Computed values

MoSe2 (2H polytype, P63/mmc) containing 6.7×10²⁰ Re atoms per cm³ on 4.17% of its Mo lattice sites, bulk layered material, ordered neutral dopants, lattice constants fixed at pristine r2SCAN+rVV10 values, SOC neglected; HSE06 on r²SCAN+rVV10 geometries (remark: not checked against measurements); shift of the valence band edge on doping (aligned at the host's cores) -0.043 eV; spectral weight kept by the valence band edge 99 %; share of the valence band edge on Re 2.3 %; shift of the conduction band edge on doping (aligned at the host's cores) -0.044 eV; spectral weight kept by the conduction band edge 89 %; share of the conduction band edge on Re 7.1 %
an O vacancy in amorphous Ga-Zn oxide (Ga:Zn = 1:5), 28 sampled sites that can trap electrons, Fermi level at the conduction band minimum; hybrid DFT (HSE06) (remark: a learned potential made the glass; not checked against measurements); share of sites whose stable charge is +2 14 %
oxygen vacancy near the a-La2O3/a-SiO2 interface, d = 4.1 Å from interface 1 into a-La2O3, local coordination 4 × La; TASK (remark: one site in one model; a nearby site is lower; a lower state of another sort isn't counted; a lower structure may be missing; the same calculation in HSE06 missed its lab check); transition level above valence band of amorphous La2O3 (+2/+1) 2.79 eV
InGaZnO4 (P2/m), Hf on In's site next to Li on Zn's site, Ga and Zn ordered in rows, charge +1, spin 1/2, on the In site with 6 O at a mean 2.19 Å, about C1 symmetry, nucleus: Zn with 4 O at 1.93 to 1.98 Å, 2.52 Å from the atom with the most spin; DD-PBE0 on HSE06 geometries; quadrupole coupling eQVzz/h of ⁶⁷Zn -6.79 MHz; net spin on the atom (in its Voronoi cell) 0.008 electrons
Ti2AlN (P63/mmc), Ca migration by the vacancy mechanism, on Al's site, paired with a vacancy of Al; PBEsol on r²SCAN geometries (remark: the same calculation in r2SCAN missed its lab check; diffusion in real samples may be far faster); activation energy of diffusion with equilibrium vacancies (against bulk Al) 3.73 eV
α-cristobalite SiO2(101) slab bearing 4.9 single silanols (≡Si-OH) per square nanometer of surface, band of the O-H stretch of hydrogen-bonded OH bonded to Si (one mode per cell) at the reacting site after the step O-H* + MoOCl4 → O-MoOCl3* + HCl, simulation cell of 1.6 nm²; DFT (PBEsol) (remark: such values missed their lab check in r2SCAN+rVV10; the product may have lower forms); harmonic wavenumber 3431 cm-1
Ir (Fm-3m), cleavage through a sheet of In on Ir sites in the (111) plane, 3.91 In per nm² or 1 per 4 primitive cells of the plane, neutral cell, cut between atomic planes 2.22 Å apart; r²SCAN+rVV10 on r²SCAN geometries (remark: not checked against measurements); relaxed work of separation (both faces together) 4.89 J/m²
dimerized Si0.5Ge0.5(100)-(2×1) with all dimer atoms singly capped by hydrogen, etch step (*Ge)2(*SiH)Ge• + CCl4(g) → (*Ge)2(*SiH)GeCl + CCl3(g) (the dangling bond taking Cl from CCl4), in-plane cell area of 1.22 nm²; rev-vdW-DF2//r²SCAN+rVV10 (remark: not checked against measurements; one random arrangement of the alloy); adsorption energy before reaction (negative if bound) -0.34 eV; reaction energy (from the separated reactants to the separated products) -0.77 eV; reaction energy (from the separated reactants to the adsorbed products, before desorption) -1.00 eV; desorption energy of the gaseous product 0.23 eV
Al3Zr intermetallic (No. 139), freestanding 0.62-nm-diameter nanowire oriented along the [100] direction, Strukturbericht D0₂₃, 7 atoms per translational repeat, stoichiometry Al5Zr2, at 300 K, longitudinal current; DFT (r2SCAN) (remark: not checked against measurements; magnetic here, unlike the bulk, perhaps spuriously); ballistic conductance 3.60 G₀; ballistic conductance per cross-sectional area 0.926 ×10¹⁵ S/m²; ratio to the bulk's ballistic conductance per area 2.13; ratio to the bulk's conductivity (at the same constant relaxation time) 1.64; share of the ballistic conductance in the majority spin channel 42 %
GaN (wurtzite), Ca content 16.7% and Hf content 16.7% of cation sites, (0001) film, 0% biaxial strain, Ga32Ca8Hf8N48 SQS cell, homogeneous polarization switching via the h-BN-like structure; DFT (PBEsol) (remark: the same calculation in r2SCAN+rVV10 missed its lab check; real films switch at far lower fields); intrinsic coercive field from the path's steepest slope (forward) 25.3 MV/cm; intrinsic coercive field from the path's steepest slope (backward) 26.1 MV/cm
WO3 (tungsten oxide) (No. 14), Mn at the W position; hybrid DFT (HSE06) (remark: less sure for a partly filled d or f shell; the host's gap is unsure; this method missed its lab check); transition level above valence band (+1/-2) 1.53 eV; transition level below conduction band (+1/-2) 1.64 eV
Ge dangling bond with three Ge back-bonds in the near-interface region of Ge(001) covered by HfO2, 0.7 Å into the Ge from interface 2, the lower (001) face of Ge against HfO2, total charge 0, reaction: Ge• + H2 → Ge-H + H; DFT (r2SCAN) (remark: one path at one site in one model; an end point may not be fully relaxed; not checked against measurements); reaction energy from separated reactants to separated products 1.53 eV
bare hexagonal La2O3(0001), F atom (in F5Mo; bonded to Mo, and to 2 La of the surface; F-Mo 2.07 Å, F-surface La 2.70 to 2.71 Å) of reacted MoF6 (split into F5MoO (with O from the slab, on La) and F (on La)), coverage 0.83 per nm²; PBEsol ΔSCF on r²SCAN+rVV10 geometries (remark: its lab check passed, but had no case like this; other products may be lower; a little less sure, as it converged slowly); core-level F 1s binding energy (from the vacuum level of the adsorbate-free surface, calibrated to one measured line) 689.64 eV
indium zinc oxide (amorphous, 1 In per 2 Zn), Zn atom (neighbours O at 1.94, 1.97, 2.08 and 2.22 Å; H at 1.75 Å; nearest metal Zn at 2.81 Å; 1.75 Å from the defect) at interstitial H (charge -1; as H on metal; nearest metals Zn at 1.8 Å, In at 2.0 Å, In at 2.1 Å, Zn at 2.9 Å and Zn at 2.9 Å); HSE06 on r²SCAN geometries (remark: such values missed their lab check; a learned potential made the glass; usually not the lowest form at this charge; includes a lasting rearrangement of the glass; the sign means little, as η is near 1); quadrupole coupling C_Q of ⁶⁷Zn -14.2 MHz; field-gradient asymmetry η 0.89
CoSi (P213), free-standing 1.75 nm thick (100) film, 32 atomic layers, both faces Co/Si-terminated and cut 0.87 Å above the next Co/Si layer, with 5.2 N atoms/nm² adsorbed in an ordered layer on the top face; RPBE on rescaled r²SCAN geometries (remark: functionals differ widely on its moments); density of states at the Fermi level (per atom of the conductor) 0.375 states/(eV atom)
TaN (P-62m), dissolved Ca, rich limits set by the pure elements or spontaneous vacancies, ignoring other compounds; DFT (r2SCAN) (remark: this method missed its lab check; may not be converged with the cell's size; this route is in doubt); equilibrium activation energy of diffusion by Ta vacancies, from its most stable site (Ta-rich) 7.02 eV; equilibrium activation energy of diffusion by Ta vacancies, from its most stable site (N-rich) 4.32 eV
AlH2(N(CH3)3)* → AlH(N(CH3)3)* + H* on Al-terminated Ni2Al3(10-11); harmonic transition-state theory on r²SCAN+rVV10//rev-vdW-DF2 (remark: the same calculation in rev-vdW-DF2 missed its lab check on barriers); log10 of the forward rate constant in s⁻¹ (200 °C) 9.1; log10 of the forward rate constant in s⁻¹ (300 °C) 9.8; log10 of the forward rate constant in s⁻¹ (400 °C) 10.4; log10 of the backward rate constant in s⁻¹ (300 °C, per site at unit coverages) 8.4
zinc-blende ZnS, complex formed by Ag at the Zn position and interstitial H, charge 0, C3v symmetry, local vibrational mode: the 2nd highest of 4, a bend or wag of H across its bond to S, 2-fold degenerate; RPBE at r²SCAN's lattice; harmonic wavenumber (64-site cell, one k-point) 522 cm-1
Hf2Si2O5N2 with an amorphous structure, reaction Hf-O + H2 → Hf-H + H-O of one molecule with one Hf-O bond, at one 2.33 Å bond picked as typical, with the attacked Hf bonded to 5 O and 2 N, and the leaving O to 1 Si and 2 Hf at angles of 87° and 108° to the bond, with the molecule beside it, before it reacts; r²SCAN+rVV10 (remark: a learned potential made the glass); distance from the attacked Hf to the leaving O 2.34 Å; distance from the attacked Hf to the molecule's attacking H 3.47 Å; distance from the molecule's attacking H to the transferred H 0.76 Å; distance from the leaving O to the transferred H 1.98 Å
Si(100)(2×1) with two F atoms per dimer (one on each Si), etch step (*Si)2(*SiF)SiF + ClF(g) → (*Si)2SiF2 + *SiClF (ClF breaking the Si-Si dimer bond), in-plane cell area of 1.18 nm²; r²SCAN+rVV10; Si-F distance at the transition state (a bond that the reaction forms) 4.53 Å; Si-Cl distance at the transition state (a bond that the reaction forms) 3.01 Å; F-Cl distance at the transition state (a bond that the reaction breaks) 1.66 Å; Si-Si distance at the transition state (a bond that the reaction breaks) 2.54 Å
β-Ga2O3, complex formed by C at the O position and Sn at the Ga position, charge +1, on the O site with 3 Ga at 1.84 to 1.94 Å and the Ga site with 6 O at 1.94 to 2.07 Å, atom: Sn with 5 O at 2.05 to 2.20 Å and 1 C at 2.09 Å, part of the defect; HSE06 ΔSCF on r²SCAN geometries (remark: such values missed their lab check, which had only other elements); core-level Sn 3d binding-energy shift (relative to Sn on Ga's site at charge +1) -0.55 eV
β-Si3N4(0001) surface with 6.0 NH2/nm² and 6.0 NH/nm², reaction N-H* + SiH3Me → N-SiH2Me* + H2 (first ligand exchange), simulation cell of area 1.50 nm²; transition-state theory on rev-vdW-DF2//r²SCAN+rVV10 (remark: r2SCAN+rVV10 missed its lab check on barriers); log10 of the rate constant of crossing the barrier in s⁻¹ (from the adsorbed state, 300 °C) -0.4; log10 of the rate constant of crossing the barrier in s⁻¹ (from the adsorbed state, 400 °C) 1.3
diamond-cubic Ge (Fd-3m), As on Ge's site next to Sn on Ge's site, at the measured lattice, charge +1, atom: As with 3 Ge at 2.48 Å and 1 Sn at 2.63 Å, part of the defect; r²SCAN ΔSCF (remark: such values missed their lab check; one k-point can split like atoms by about 0.3 eV); core-level As 3d binding-energy shift (relative to As on Ge's site at charge +1) -0.11 eV; initial-state part of the As 3d shift (relative to As on Ge's site at charge +1) -0.13 eV; final-state (screening) part of the As 3d shift (relative to As on Ge's site at charge +1) 0.02 eV
splitting of the silicon–hydrogen bond of SiH(GeH3)(OH)–H (a cluster mimicking SiGe) by the OH⁻ anion in water, 3 extra explicit H2O, [etchant] = 1 M, associative pathway; r²SCAN-D4/SMD//B3LYP-D4 (remark: this method missed its lab check); Gibbs energy of the reactant complex relative to the separated reactants (25 °C) -18.6 kJ/mol; Gibbs energy of the first transition state relative to the separated reactants (Si-O forms, 25 °C) 35.9 kJ/mol; Gibbs energy of the first intermediate relative to the separated reactants (adduct, 25 °C) 2.2 kJ/mol; Gibbs energy of the second transition state relative to the separated reactants (Si-H breaks, 25 °C) 31.0 kJ/mol; Gibbs energy of the second intermediate relative to the separated reactants (with the bond broken and a new group on the center, 25 °C) 4.4 kJ/mol; Gibbs energy of the third transition state relative to the separated reactants (H transfer, 25 °C) 3.5 kJ/mol
bixbyite In2O3 (Ia-3), Tc on In's site, charge +1, spin 3/2, on the In site with 6 O at a mean 2.18 Å, about S6 symmetry, nucleus: O with 1 Tc at 2.04 Å and 3 In at 2.19 to 2.27 Å, 2.04 Å from the atom with the most spin, mean of 6 alike; DD-PBE0 on HSE06 geometries; isotropic ¹⁷O hyperfine coupling a -0.17 MHz; axial ¹⁷O hyperfine coupling b (A∥ = a + 2b) 2.03 MHz; quadrupole coupling eQVzz/h of ¹⁷O -2.30 MHz; net spin on the atom (in its Voronoi cell) 0.063 electrons
Ir_i in amorphous Hf2Si2O5N2, q = +1 e, averaged over the simulation cells; DD-PBE0 on r²SCAN geometries (remark: not checked against measurements; a learned potential made the glass; a lower path may be missing); barrier to migrate 10 Å from its lowest site 3.30 eV
bare CoSi2(111), ending in a Si-Co-Si trilayer, ordered monolayer of the carboxylic acid C9H18O2 (R-COOH → RCOO* + ½ H2, R = octyl); r²SCAN+rVV10 on rev-vdW-DF2 geometries (remark: this kind of calculation missed its lab check; at one density or more, includes a rearrangement of the surface); packing density with the lowest energy per molecule (out of 3.28, 4.1 and 5.47) 4.10 molecules/nm²
La in place of Hf at the 180° domain wall on (010) in polar orthorhombic (Pca21) Hf0.5Zr0.5O2, with the tetragonal pattern kept and the polar layers in register, cations ordered in planes that alternate along c, at -1% biaxial strain across the polar axis, charge -1, defect at (0, 0, 0) of the non-polar parent's cell, one defect per 53 Å² of wall, wall moving with oxygen staying in its cation tetrahedron; HSE06 on r²SCAN+rVV10 geometries (remark: not checked against measurements); barrier for the same area of wall without the defect 0.094 eV
amorphous Ga-Zn oxide (Ga:Zn = 5:1), O atom (neighbours Ga at 1.83 Å (which has 4 O), Ga at 1.87 Å (5 O), Zn at 2.07 Å (5 O)), defect-free, quenched sample 2, 1 eV broadening, energy scale calibrated to ZnO's measured peak; r²SCAN with half a core hole (remark: such values missed their lab check; a learned potential made the glass); onset of the O K-edge absorption (where the cross-section reaches 0.25 Mb) 532.93 eV; centroid of the O K-edge absorption (over 528 to 548 eV) 539.05 eV; peak energy of the O K-edge absorption (1st of 2 peaks) 535.1 eV; peak energy of the O K-edge absorption (2nd of 2 peaks) 537.5 eV
reactant complex (RC) of the protolysis Ti(NH2)2F2(g) + NH3(g) → Ti(NH2)3F(g) + HF(g), spin singlet; ωB97X-D3(BJ); H-F distance (bond that the reaction forms) 2.47 Å; H-F Mayer bond order (bond that the reaction forms) 0.00
4H-SiC (No. 186), complex formed by B at the C position and Sc at the Si position, 4H polytype, charge -1, spin 1/2, on the hexagonal site of C and the quasi-cubic site of Si, about Cs symmetry, nucleus: Sc with 3 C at 2.11 to 2.15 Å and 1 B at 2.15 Å, part of the defect, 2.15 Å from the atom with the most spin; DD-PBE0 on HSE06 geometries (remark: transition-metal guests' couplings missed their lab check; the orbital term is left out, and may be large); isotropic ⁴⁵Sc hyperfine coupling a 211 MHz; axial ⁴⁵Sc hyperfine coupling b (A∥ = a + 2b) 32.9 MHz
CH3OH(ads) → CH2OH(ads) + H(ads) on Ru(0001) at a PF3 precoverage of 2.9 nm⁻², A = 1.02 nm²; harmonic transition-state theory on r²SCAN+rVV10//rev-vdW-DF2 (remark: the same calculation in rev-vdW-DF2 missed its lab check on clean surfaces' barriers); log10 of the forward rate constant in s⁻¹ (200 °C) 6.4; log10 of the forward rate constant in s⁻¹ (300 °C) 7.4; log10 of the forward rate constant in s⁻¹ (400 °C) 8.2; log10 of the backward rate constant in s⁻¹ (300 °C, per site at unit coverages) 5.5